Computed values

With DFT (r2SCAN), we obtain for Mg2GeTe4 [Pnma] a formation enthalpy of -0.60 eV per atom.
Calculations on IrPd2Ag [P4/mmm] with DFT (r2SCAN) yield a formation enthalpy of 0.10 eV per atom.
With r2SCAN+rVV10, we obtain for CuBiOSe [P4/nmm] a formation enthalpy of -0.77 eV per atom.
Calculations on Lu2SeS2 [Immm] with r2SCAN+rVV10 yield a formation enthalpy of -2.25 eV per atom.
With HSEsol, we obtain for AlTcSi [P4/nmm] a formation enthalpy of -0.83 eV per atom.
With r2SCAN+rVV10, we obtain for ZnLiPSe4 [I-4] a formation enthalpy of -0.60 eV per atom.
Calculations on MnNiBiTlO6 [Pc] with DFT (r2SCAN) yield a formation enthalpy of -1.36 eV per atom.
With DFT (r2SCAN), we obtain for WBe2 [Fd-3m] a formation enthalpy of -0.32 eV per atom.